First-principles data

formula & symmetry & case & theory & remark & result \\
\hline
GePtSiY & Cmcm & - & r2SCAN meta-GGA & - & mass per unit volume 8.508 g/cm^3; mean NN distance 2.608 Å \\
Fe2Li6CuAg & Cm & on the lattice of Fe2Pd6CuAg & r2SCAN meta-GGA & - & magnetic moment 0.53 μB per atom \\
Nb2O9Pb3Ti & P-3m1 & - & HSE06 hybrid DFT & - & volume 12.9 Å³/atom \\
S2SnTaTe2 & P3m1 & - & DFT-LDA & doubtful: it includes the strain energy of another functional's geometry & formation energy -0.42 eV per atom \\
CoMoTaTi & F-43m & - & MACE-MPA-0 (machine-learned potential) & - & isotropic shear modulus μ (Hill approximation) 82.74 GPa; modulus of elasticity (Hill average) 219.0 GPa; elastic stiffness coefficient c11 340.1 GPa; elastic stiffness coefficient c12 139.8 GPa; elastic stiffness coefficient c44 72.80 GPa; isotropic Poisson ratio (VRH) 0.323 \\
ordered Zr0.5Ti0.5PdSi & P-4m2 & 33% unlike-species pairs, P-4m2 ordering & MVS & - & D(E) averaged from about 0.4 eV below to about 0.4 eV above E_F 0.684 states/eV per atom \\
Al4Ca2Ga3Li & P-4m2 & - & DFT (PBEsol) & - & formation energy -0.32 eV per atom \\
Al4CuRh & Cmmm & - & PET-OMat-S (machine-learned potential) & - & volume 14.4 Å³/atom \\